Crystal  Case  Theory  Remark  Core-level In 3d binding-energy shift (relative to its element's mean in the defect-free film) [eV]
amorphous InGaZnO<sub>4</sub> with a low mass density of 4.75 g cm⁻³  In atom (neighbours O at 2.10, 2.12, 2.15, 2.16, 2.23 and 2.56 Å; nearest metal Ga at 3.09 Å; 2.56 Å from the defect) at interstitial H (charge +1; as a hydroxyl; nearest metals Zn at 2.5 Å, In at 2.6 Å, Zn at 2.6 Å, In at 2.8 Å and In at 3.0 Å)  LAK ΔSCF on r²SCAN geometries  not checked against measurements; a learned potential made the glass; without the cell's charged background, about 0.2 eV higher per unit of positive charge  0.34
In-Ga-Zn oxide (amorphous, 2:1:1 metal atomic ratio)  In atom (with a share of the trapped electrons; neighbours O at 2.09, 2.12, 2.19 and 2.53 Å; nearest metal In at 2.93 Å; 4.32 Å from the defect) at interstitial H (charge -1; as a hydroxyl; nearest metals Ga at 2.5 Å, Ga at 2.6 Å, In at 2.7 Å, In at 2.7 Å and In at 2.8 Å)  LAK ΔSCF on r²SCAN geometries  not checked against measurements; a learned potential made the glass; metals trap two of the electrons, and in HSE06 such forms are almost never as stable as charge +1; includes a lasting rearrangement of the glass; without the cell's charged background, about 0.2 eV higher per unit of positive charge  0.18
amorphous In-Ga-Zn oxide (In:Ga:Zn = 3:1:2)  In atom (with a share of the trapped electrons; neighbours O at 2.15, 2.27, 2.29 and 2.35 Å; nearest metal Zn at 2.70 Å; 1.93 Å from the defect) at an O vacancy (charge 0; the missing O was bonded to 3 In and 1 Zn; nearest metals Zn at 1.6 Å, In at 1.9 Å, In at 2.5 Å, In at 2.9 Å and In at 3.1 Å)  HSE06 ΔSCF on r²SCAN geometries  not checked against measurements; a learned potential made the glass; it may ionize in a larger cell  -0.67